First-principles data

crystal	symmetry	system	functional	remark	result
La2TiRuO6	P4/mmm	-	r2SCAN meta-GGA	-	density of states within about 0.2 eV of the Fermi level 0.222 states/eV per atom
Sn7Si5	P3m1	-1% biaxial strain in the (0001) plane	PET-OMAD-S (machine-learned potential)	-	volume 27.7 Å³ per atom
CuPt	P4/mmm	at 6 GPa	MEAM (force field)	-	volume 13.1 Å³ per atom
Ca4PdO6	R-3c	-	r2SCAN meta-GGA	-	volume 12.7 Å³ per atom
SnSi5C6	P3m1	-	r2SCAN meta-GGA	without LO-TO splitting	top optical phonon 954 cm⁻¹
erniggliite (Tl2As2SnS6)	-	+2.4% biaxial strain in the (0001) plane, other dimensions held	r2SCAN meta-GGA	doubtful	hole mass (harmonic mean over directions) 1.646 m_e
WTi2	I4/mmm	-1.5% biaxial strain in the (001) plane	EAM (force field)	doubtful: it relaxed to a cell whose proportions differ from the given one's by over 8%	energy relative to the unstrained cell 2.709 meV/atom; mean in-plane stress, positive in tension -1.405 GPa
ordered Ge0.75Si0.25	P3m1	+1.5% biaxial strain in the (0001) plane, other dimensions held	GGA-PBEsol	without LO-TO splitting	top optical phonon 383 cm⁻¹